Within MACE-MPA-0 (machine-learned potential), Sr₃TiAl₂O₉ (P-3m1, No. 164) (biaxial ε∥ = +0.5%, (0001) plane) is found to have a frequency of the lowest Γ-point optical mode (negative values denote imaginary frequencies) of 107.0 cm^-1.
Sr₂LaFeO₆ (Fm-3m, No. 225) was studied in DFT (r2SCAN) (remark: not the ground state; doubtful: two programs disagree under PBEsol), where its frequency of the lowest Γ-point optical mode (negative values denote imaginary frequencies) equals -159.6 cm^-1.
Within GAM, CsNaSe (P4/nmm, No. 129) (lattice fixed to that of RbNaSe) is found to have a frequency of the lowest Γ-point optical mode (negative values denote imaginary frequencies) of 52.16 cm^-1, a mean electronic dielectric constant ε∞ of 4.067, an orientationally averaged refractive index in the long-wavelength limit of 2.017 and a linear birefringence (e-ray index minus o-ray index) of -0.004.
Within DFT-PBEsol, 2H-AlP (biaxial ε∥ = +0.8%, (0001) plane) is found to have a frequency of the lowest Γ-point optical mode (negative values denote imaginary frequencies) of 100.2 cm^-1, a lattice thermal conductivity (κxx + κyy + κzz)/3 at 300 K of 74.44 W/(m K), an in-plane (⊥ c) lattice thermal conductivity at 300 K of 75.08 W/(m K), a phonon thermal conductivity along the c-axis at 300 K of 73.16 W/(m K) and a mean κ_lat of the monoisotopic crystal at T = 300 K of 74.44 W/(m K). When unstrained AlP (zincblende, F-43m) is measured, the thermal conductivity is 90 W/(m K) (298 K) and the thermal conductivity is 0.9 W/(cm K), or 90 W/(m K).
In2AlGaB2N6 (P1) (at 3 GPa) was studied in DFT-PBEsol, where its frequency of the lowest Γ-point optical mode (negative values denote imaginary frequencies) equals 116.5 cm^-1, its mean electronic dielectric constant ε∞ equals 5.902 and its orientationally averaged refractive index in the long-wavelength limit equals 2.429.
Within DFT (r2SCAN), V₅Pd (Cmmm, No. 65) (external pressure of 4.5 GPa) is found to have a frequency of the lowest Γ-point optical mode (negative values denote imaginary frequencies) of 148.2 cm^-1.
TiWRuAl₃ (Amm2, No. 38) was studied in DFT-PBEsol, where its frequency of the lowest Γ-point optical mode (negative values denote imaginary frequencies) equals 111.7 cm^-1.
Pb₄Mg₂S₃Se₃ (C2/m, No. 12) was studied in DFT-PBEsol, where its frequency of the lowest Γ-point optical mode (negative values denote imaginary frequencies) equals -58.39 cm^-1.
Zr₃TaC (Pm-3m, No. 221) was studied in HISS, where its frequency of the lowest Γ-point optical mode (negative values denote imaginary frequencies) equals 99.89 cm^-1.
Within DFT (r2SCAN), MoSiGe (P3₂12, No. 153) is found to have a frequency of the lowest Γ-point optical mode (negative values denote imaginary frequencies) of 154.2 cm^-1.
Within rev-vdW-DF2, PbTe (P6₃/mmc, No. 194) (biaxial ε∥ = -2.4%, (11-20) plane) is found to have a frequency of the lowest Γ-point optical mode (negative values denote imaginary frequencies) of 14.72 cm^-1.
Within DFT (r2SCAN), HgZn₄SSe₄ (R3m, No. 160) (biaxial ε∥ = -0.5%, (10-10) plane) is found to have a frequency of the lowest Γ-point optical mode (negative values denote imaginary frequencies) of 21.08 cm^-1.
Within DFT (r2SCAN), InGa₄P₃Sb₂ (R3m, No. 160) ((0001) in-plane biaxial strain of +3%, no out-of-plane cell relaxation) is found to have a frequency of the lowest Γ-point optical mode (negative values denote imaginary frequencies) of 40.39 cm^-1.
CaPtCu4 (P-6m2) was studied in hybrid DFT (HSE06), where its frequency of the lowest Γ-point optical mode (negative values denote imaginary frequencies) equals 95.22 cm^-1.
N (P63/mmc) (at 0.5 GPa) was studied in rVV10, where its frequency of the lowest Γ-point optical mode (negative values denote imaginary frequencies) equals -67.17 cm^-1.
SrV2O6 (C2/m) (+1.6% biaxial strain in the (010) plane) was studied in DFT-PBEsol, where its frequency of the lowest Γ-point optical mode (negative values denote imaginary frequencies) equals 82.42 cm^-1, its mean electronic dielectric constant ε∞ equals 4.882 and its orientationally averaged refractive index in the long-wavelength limit equals 2.209.